{"formula": "Ba3O5SSc2", "sg": "No. 123", "xc": "DFT-r2SCAN", "me* [m₀]": 0.65}
{"formula": "AgF6NiSc", "sg": "No. 163", "xc": "r²SCAN+U", "first-order pressure coefficient of the electronic gap [meV/GPa]": -46.4, "calculated derivative of the band gap with respect to ln V [eV]": 2.06, "calculated logarithmic volume derivative of the minimum direct bandgap [eV]": 1.94, "volume dependence of the magnetic moment, ∂ln m/∂ln V": 0.00, "bulk modulus [GPa]": 44.4}